G0W0@ωB97X-D3(BJ)//ωB97X-D3(BJ) predicts that gaseous InMe2(OPh) (name: dimethyl(phenoxo)indium) (remark: not checked against measurements) has a binding energy of occupied level 20 (counted from the highest, with levels of like energy grouped) of 24.5 eV, a binding energy of occupied level 21 (counted from the highest, with levels of like energy grouped) of 25.7 eV and a binding energy of occupied level 22 (counted from the highest, with levels of like energy grouped) of 30.1 eV.